First-principles data

1. Zr5Cu2Al (I4/mmm, no. 139): PBEsol frequency of the lowest Γ-point optical mode (negative values denote imaginary frequencies) 88.56 1/cm
2. Cd3Hg2Se2Te3(010) surface (Cm, no. 8), 6.7 Å film: PBEsol EA 4.13 eV
3. Sr4GeTeI2 (P2/m, no. 10), P_Ge defect, 1 in 4: r2SCAN ΔE_sub -1.41 eV
4. monoclinic LaNbO4, Ru_Nb defect, 1 in 4: SevenNet-l3i5 (machine-learned potential) (remark: doubtful) ΔE_sub 7.14 eV
5. MnFe3Co (Imm2, no. 44): PBEsol (remark: doubtful) density of states within about 0.2 eV of the Fermi energy 1.262 states/eV per atom, spin polarization ratio near the Fermi energy -18.73 %, isotropic shear modulus μ (Hill approximation) 162.7 GPa, Young's modulus (Voigt–Reuss–Hill average) 396.3 GPa, largest local magnetic moment (spin contribution) 1.434 Bohr magnetons, Voigt-Reuss-Hill Poisson ratio ν_VRH 0.218
6. Ti8N4O (P-4m2), neutral Ti vacancy (next to 1 N and 2 O), 26-atom cell: vdW-DF-cx density of states within about 0.4 eV of the Fermi energy 0.603 states/eV per atom
7. TiAuCuIn (F-43m, no. 216): PBEsol E_f -0.22 eV atom⁻¹
8. Sr6PtBi2 (P-62m, no. 189), neutral Pt_Bi defect, 27-atom cell: r2SCAN density of states within about 0.4 eV of the Fermi energy 0.555 states/eV per atom
9. AuSnSb (P213, no. 198): r2SCAN+SOC density of states within about 0.4 eV of the Fermi energy 0.360 states/eV per atom
10. Cu3AsS4 (P-43m), B substituting for As, 1 in 4: r2SCAN+SOC density of states within about 0.4 eV of the Fermi energy 0.447 states/eV per atom
11. Al2PAs (R-3m): PET-OMAD-S (machine-learned potential) bulk modulus B0 94 GPa
12. Cs2Pb2STe2(010) surface (C2/m, no. 12), 13.1 Å film: r2SCAN ionization potential 3.38 eV
13. MgScS2(11-20) surface (R-3m, no. 166), 10.8 Å film: PBEsol vacuum work function 3.26 eV
14. InAl2P2Sb (P3m1): PBEsol (remark: without LO-TO splitting) highest-frequency Γ mode without LO–TO splitting 403 1/cm
15. MgCd3S2Se2 (Amm2, no. 38): HSE06 calculated largest spacing between adjacent energy levels near the Fermi level 2.121 eV, calculated energy separation between the highest filled and lowest empty states 2.121 eV
16. ordered Mg0.5Cd0.5S(010) surface (Cm, no. 8), 6.1 Å film: HSE06 calculated VBM–CBM gap 3.40 eV
17. trigonal KLiSO4, Zn_Li defect, 1 in 6: r2SCAN total spin magnetic moment of the cell 1 Bohr magnetons, largest local magnetic moment (spin contribution) 0.178 Bohr magnetons
18. Sr2InNbO6(010) surface (P21/c, no. 14), 11.5 Å film: HSE06 avg. NN distance rNN 2.060 Å, separation of the film's two opposite outermost atomic planes 10.70 Å, smallest interatomic separation 1.829 Å
19. TaIrSi (P21/m, no. 11), Zn_Si defect (next to 5 Ir and 4 Ta), 1 in 12: r2SCAN ΔE_sub 1.83 eV
20. ZrMoWO8 (Cc, no. 9): r2SCAN (remark: doubtful) orientationally averaged effective hole mass (harmonic average) 2.166 m₀
21. Hg3ZnSe2Te2(11-20) surface (R3m, no. 160), 4.4 Å film: PBEsol γ_surf 0.13 J m-2
22. Hf6MnVN2 (Amm2): BEEF-vdW net spin moment 0.49 Bohr magnetons per atom
23. FeNi5 (P4/mmm), (101) surface, 11.9 Å film: HSE06 largest local magnetic moment (spin contribution) 3.334 Bohr magnetons
24. LiLa2FeO6 (R-3, no. 148), Ir_Fe defect, 1 in 4: r2SCAN (remark: not the ground state) cell parameter a 5.492 Å, unit cell dimension c 13.14 Å, average distance from the dopant site to its 6 nearest neighbors 1.947 Å, relative change in mean atomic volume 2.075 %
25. Nb4W2Mo3 (P-3m1, no. 164), Zr_Nb defect (14-fold site), 1 in 16: HSE06 (remark: doubtful: the average over energy may be far from the value at the Fermi level itself, and can even change the other way) density of states within about 0.4 eV of the Fermi energy 0.518 states/eV per atom
26. Hf3Ti2S4Se6, neutral Va_Ti defect (next to 4 S and 2 Se) in a sheet, 30-atom cell: PBEsol (remark: doubtful: the cell, or its vacuum, may be too small for this result) vacuum work function 6.00 eV
27. Zr2O(001) surface (P42/mnm, no. 136), 9.8 Å film: HSE06 calculated VBM–CBM gap 0.00 eV
28. PtBiS (P213, no. 198): PBEsol bulk modulus B0 113 GPa
29. ordered Hf0.75Ti0.25P (P3m1, no. 156): rev-vdW-DF2 density of states within about 0.2 eV of the Fermi energy 0.298 states/eV per atom
30. WCrB(001) surface (Pnma, no. 62), 10.6 Å film: HSE06 calculated VBM–CBM gap 0.00 eV
31. Ir2In3 (P-3m1, no. 164): r2SCAN density of states within about 0.2 eV of the Fermi energy 0.575 states/eV per atom
32. Co2AlSi2 (P-3m1, no. 164), Li_Al defect, 11.1% Li: TM density of states within about 0.4 eV of the Fermi energy 0.418 states/eV per atom